Computed values

With PW91, we obtain for ReSSe in #160 a density of states within about 0.2 eV of the Fermi level of 0.714 states/eV per atom and a mean Fermi velocity of 3.406 10⁵ m/s.

Calculations on ordered Zr0.5Ti0.5Si in #59 (external pressure of 4 GPa) with PBE yield a density of states within about 0.2 eV of the Fermi level of 0.388 states/eV per atom.

With PBE, we obtain for AlCu in #123 a density of states within about 0.2 eV of the Fermi level of 0.335 states/eV per atom.

Calculations on ordered Ta0.25Nb0.75Bi in #25 (uniaxial strain ε = -1% along [001]) with PBE yield a density of states within about 0.2 eV of the Fermi level of 0.300 states/eV per atom, an energy relative to the unstrained cell of 0.619 meV/atom and a uniaxial stress, positive in tension of -0.828 GPa.

Calculations on Fe2NiPtB4 in #6 (-3% isotropic strain within the (001) plane) with r²SCAN yield a density of states within about 0.2 eV of the Fermi level of 0.385 states/eV per atom, a spin polarisation near the Fermi level of -12.18 % and a largest spin moment on one atom of 2.068 μB.

Calculations on Hf2ZrWN4 in #10 with r2SCAN+rVV10 yield a density of states within about 0.2 eV of the Fermi level of 0.267 states/eV per atom.

Calculations on SnNb2S6 in P-3m1 (on the lattice of SnPt2S6) with PBE+D3(BJ) yield a density of states within about 0.2 eV of the Fermi level of 0.600 states/eV per atom.

With PBEsol, we obtain for Ba2FeWO6 double perovskite in #225 a density of states within about 0.2 eV of the Fermi level of 0.224 states/eV per atom, a spin polarisation near the Fermi level of -100 %, a shear modulus (Hill average) of 74.32 GPa, a Young's modulus (Hill average) of 191.8 GPa, an elastic constant C11 of 229.9 GPa and an elastic constant C12 of 113.9 GPa.